First-principles data

formula, space group, system, theory, remark, mean electron mass [m_e], experimental value
AlB2P3, "P3m1, #156", -, PW91, doubtful: the gap is so narrow that the bands may be inverted, 0.38, -
ZnSn3O4 (zinc tin oxide), "P4mm, #99", at 0.5 gigapascals, rev-vdW-DF2, doubtful, 0.55, -
silica, "P213, #198", +2.4% axial strain along [110] at fixed cross-section, PBEsol, -, 0.56, "SiO2 (amorphous): electron mass 0.5 m_e (film, tunnelling effective mass, thermally grown thin oxide, Fowler-Nordheim tunnelling)"
cubic perovskite RbMnF3, Pm-3m, -, LAK, -, 0.47, -
ScGaO3, R32, -, PBEsol, -, 0.37, -
ScGaN2 (scandium gallium nitride), "P3m1, #156", -, LDA, -, 0.22, -
hafnium titanate, "P2/c, #13", -0.5% axial strain in the [001] direction, PBE, doubtful: the differences between the cells may be largely numerical noise or rounding, 3.53, -
RbNaS, P4/nmm, -, PBEsol+D3(BJ), -, 0.27, -
lithium calcium silicate, "I-42m, #121", at 10 gigapascals, PBE, -, 0.52, -
B4 magnesium oxide, -, sheared by +1.8% between the [1-100] and [0001] axes, PBEsol+D3, -, 0.32, -
zirconium germanate, "Cmmm, #65", -, LAK, -, 0.42, -
Al4P3Sb, "Amm2, #38", -, r2SCAN, -, 0.30, -
MgGeO3, P4mm, -, PBE+D3(BJ), -, 0.24, -
W4S7Se, "Pm, #6", +1% axial strain along [010] at fixed cross-section, rev-vdW-DF2, doubtful, 0.63, -
LiF, Fm-3m, -, WC, -, 0.89, -
Ga2InP3 (gallium indium phosphide), "P3m1, #156", -2.25% equibiaxial strain in (0001), PBEsol, -, 0.10, -